Within ωB97M-V//r2SCAN+rVV10, tricarbonyl(trimethylenemethane)ruthenium adsorbed on a full inhibitor layer of 1,3-diisopropylimidazol-2-ylidene (bound by IiPr + H* → C9H17N2*; 0.7 per nm²) on amorphous SiO2 with 4.1 OH per nm² (1.45 nm² cell) (remark: not checked against measurements; one patch of a glass that a learned potential made; the slab has a lower form) is found to have a molecular adsorption energy (negative if bound) of -0.71 eV.
The reaction O-H* + Mo(NMe2)4 → O-Mo(NMe2)3* + HNMe2 (Mo(NMe2)4 = tetrakis(dimethylamido)molybdenum) on amorphous HfO2 with 6.7×10¹⁴ OH/cm² (1.19 nm² cell, gas at 10 Pa) was studied in transition-state theory on optB88-vdW//r2SCAN+rVV10 (remark: r2SCAN+rVV10 missed its lab check on sticking probabilities; a spin crossing wasn't calculated; its electronic state is in doubt; one patch of a glass that a learned potential made; the path was followed in a higher electronic state), where its log10 of the reverse rate constant in s⁻¹ (250 °C) equals 5.4 and its log10 of the reaction probability per collision (250 °C) equals -0.1.
Within transition-state theory on rev-vdW-DF2//r2SCAN+rVV10, the reaction Ru(tmm)(CO)3 → Ru(tmm)(CO)2* + CO (Ru(tmm)(CO)3 = tricarbonyl(trimethylenemethane)ruthenium) at a full inhibitor layer of 3-hexyne (bound by hexyne → C6H10*; 0.6 per nm²) on disordered RuO2 layer on Ru(0001), with 3.8 OH per nm² (a model of ruthenium's native oxide) (1.57 nm² cell, gas at 10 Pa) (remark: not checked against measurements; a spectator ligand has slipped on or left its metal; from a constrained structure, not a true saddle; its electronic state is in doubt; one patch of a glass that a learned potential made; the true top may be higher; with estimated vibrations) is found to have a log10 of the net rate per site in s⁻¹, ignoring competing reactions (150 °C) of -10.8, a log10 of the net rate per site in s⁻¹, ignoring competing reactions (250 °C) of -8.9 and a log10 of the net rate per site in s⁻¹, ignoring competing reactions (350 °C) of -7.6.
The reaction MoOCl4* + H2 → MoHOCl3* + HCl on amorphous MoO3 with 4.1 OH per nm² (a model of molybdenum's native oxide), carrying the product of O-H* + MoCl5 → O-MoCl4* + HCl (with that O pulled off the surface) (1.46 nm² cell, gas at 10 Pa) was studied in transition-state theory on rev-vdW-DF2//r2SCAN+rVV10 (remark: not checked against measurements; an approximate top, which may be no true saddle; one patch of a glass that a learned potential made; the precursor's own reaction is doubtful; with estimated vibrations), where its log10 of the reaction probability per collision (250 °C) equals -14.8.
The reaction HfCl4 → HfCl3* + Cl* at a full inhibitor layer of CF3C2H4SH (bound by CF3C2H4SH → C3H4SF3* + ½ H2; 6.1 per nm²), less one molecule per cell, on clean (111) surface of copper (1.48 nm² cell, gas at 10 Pa) was studied in transition-state theory on optB88-vdW//r2SCAN+rVV10 (remark: not checked against measurements; the inhibitors move aside, over an unknown barrier; the product can fall back, so it assumes a further step that takes 1 s; the reference layer relaxed to a lower form; the top may be a constrained point on the way into the layer; with estimated vibrations), where its log10 of the net rate per site in s⁻¹, ignoring competing reactions (150 °C) equals -25.9, its log10 of the net rate per site in s⁻¹, ignoring competing reactions (250 °C) equals -23.3 and its log10 of the net rate per site in s⁻¹, ignoring competing reactions (350 °C) equals -21.4.
Within transition-state theory on r2SCAN+rVV10, H2O adsorbed on a full inhibitor layer of butylphosphonic acid (bound by BuPO3H2 + H* → PC4H10O3* + H2; 5.1 per nm²) on 2×1-reconstructed Si(100) with both atoms of each dimer terminated by one H apiece (1.18 nm² cell, gas at 10 Pa) (remark: this method missed its lab check on layers' densities and losses) is found to have a log10 of the equilibrium fractional coverage by the intact molecule, ignoring reactions (250 °C) of -8.1.
Triethylaluminium adsorbed on a full inhibitor layer of butanethiol (bound by BuSH → C4H9S* + ½ H2; 6.1 per nm²), less one molecule per cell, on clean (110) surface of tungsten (1.48 nm² cell, gas at 10 Pa) was studied in transition-state theory on rev-vdW-DF2//r2SCAN+rVV10 (remark: not checked against measurements; its electronic state is in doubt; the reference layer relaxed to a lower form; with estimated vibrations), where its log10 of the equilibrium fractional coverage by the intact molecule, ignoring reactions (250 °C) equals -9.4.
Within transition-state theory on r2SCAN+rVV10, the reaction O-H* + RuCp2 → O-Ru(C5H5)* + CpH (RuCp2 = bis(cyclopentadienyl)ruthenium) on rutile SnO2(110) with 4.7 nm⁻² terminal OH and 4.7 nm⁻² bridging OH (1.29 nm² cell, gas at 10 Pa) (remark: not checked against measurements; other bonds change too; sensitive to the slab's thickness) is found to have a Arrhenius activation energy of desorption of the gaseous product (250 °C) of 1.21 eV, a log10 of the prefactor of desorption of the gaseous product in s⁻¹ (250 °C) of 18.1 and a log10 of the rate constant of desorption of the gaseous product in s⁻¹ (250 °C) of 6.4.